Computed values

PET-MAD-S 1.6 (machine-learned potential) gives Na4MoWO8 (F-43m) an average volume per atom of 13.3 Å^3/atom.
PBE+D3(BJ) gives Bi2GaSbTe6 (Cm) an average volume per atom of 32.7 Å^3/atom.
optB88-vdW predicts that SnGe2N4 (I-42d) has an average volume per atom of 12.9 Å^3/atom.
SevenNet-0 (machine-learned potential) predicts that ordered Ti0.5Zr0.5O2 (I-4m2) has an average volume per atom of 13.4 Å^3/atom.